DFT results

| Crystal | Functional | Remark | Reaction energy E$_{rxn}$, non-interacting separate adsorbates [eV] |
|---|---|---|---|
| the reaction cyclo[C(CH2O)CHCHCHCH]* + O* → cyclo[C(CHO)CHCHCHCH]* + OH* on Rh(100) | optB88-vdW//rev-vdW-DF2 | not checked against measurements | -0.22 |